Compound & Symmetry & Case & Theory & Remark & Highest zone-center phonon [cm⁻¹] \\
\hline
Hg1 Na2 S3 Se1 Si1 & Cm, #8 & - & HSE06 & without LO-TO splitting & 547 \\
Ga2 W1 & Cmcm, #63 & - & HSE12s & without LO-TO splitting & 282 \\
Mo2 Nb1 Si2 & P4/mbm, #127 & - & SevenNet-l3i5 (machine-learned potential) & without LO-TO splitting & 407 \\
Cs2TlVSe4 & I-42m & - & r²SCAN & without LO-TO splitting & 380 \\
M-type LuTaO$_4$ & C2/c, #15 & (001)-plane biaxial strain: -2.4% & PBEsol & without LO-TO splitting & 830 \\
Ba1 Ca2 O6 Se1 & R$\bar{3}$, #148 & (0001)-plane biaxial strain: -2% & HSE06 & without LO-TO splitting & 742 \\
O7 Pb2 Sb2 & Imma, #74 & - & MACE-MPA-0 (machine-learned potential) & without LO-TO splitting & 714 \\
L12 NbRu$_3$ & - & (111)-plane biaxial strain: -1.6% & PBEsol & without LO-TO splitting & 229 \\
Cu1 Mg1 Ti1 Zn1 & F$\bar{4}$3m, #216 & - & r²SCAN & without LO-TO splitting & 294 \\
Au3 V1 & P4/nmm, #129 & - & r²SCAN & without LO-TO splitting & 269 \\
ordered In$_{0.2}$Al$_{0.8}$As$_{0.4}$Sb$_{0.6}$ & Cm, #8 & - & r²SCAN & without LO-TO splitting & 343 \\
Hf1 O6 Si1 Sn2 & R3, #146 & - & r2SCAN+rVV10 & without LO-TO splitting & 717 \\
B2 Co1 Ir2 Sc1 & Cccm, #66 & (010)-plane biaxial strain: +1% & PBEsol & without LO-TO splitting & 797 \\
Ba1 Bi2 Ca1 Zn1 & Cmc2$_1$, #36 & +1.5% biaxial (001) strain at constant perpendicular cell length & r²SCAN & without LO-TO splitting & 210 \\
Ag1 Cl6 Cu1 & P312, #149 & - & HSE06 & without LO-TO splitting & 261 \\
Al2 Nb1 Rh3 & P4/mmm, #123 & - & SevenNet-0 (machine-learned potential) & without LO-TO splitting & 383 \\
Cl3 Cs1 K2 & P$\bar{3}$m1, #164 & fixed CsK$_2$Br$_3$ cell & r²SCAN & without LO-TO splitting & 150 \\
ordered CdS$_{0.2}$Se$_{0.6}$Te$_{0.2}$ & I4mm, #107 & - & PBEsol & without LO-TO splitting & 232 \\
As1 Cl2 F1 & Cm, #8 & P = 6 GPa & HSE06+D3(BJ) & without LO-TO splitting & 559 \\
NbCu & P4/mmm & - & PET-MAD-S 1.6 (machine-learned potential) & without LO-TO splitting & 234 \\
ordered Mg$_{0.4}$Cd$_{0.2}$Zn$_{0.4}$Se & I$\bar{4}$m2, #119 & - & MACE-MPA-0 (machine-learned potential) & without LO-TO splitting & 315 \\
Mg2Hg3STe4 & R3m & - & MACE-MPA-0 (machine-learned potential) & without LO-TO splitting & 250 \\
ordered Ga$_{0.25}$Al$_{0.75}$P$_{0.25}$As$_{0.75}$ & Cm, #8 & (010)-plane biaxial strain: -0.5% & r²SCAN & without LO-TO splitting & 423 \\
Cl6 In1 Na2 Sc1 & R3, #146 & - & r²SCAN & without LO-TO splitting & 280 \\